DFT results

Within MACE-MPA-0 (machine-learned potential), Ni4GaGeAl2 (P4/mmm, no. 123) (m/n superlattice, m = 1, n = 1) (remark: doubtful: it relaxed to a cell whose proportions differ from the given one's by over 8%) is found to have a formation energy of -0.44 eV/atom.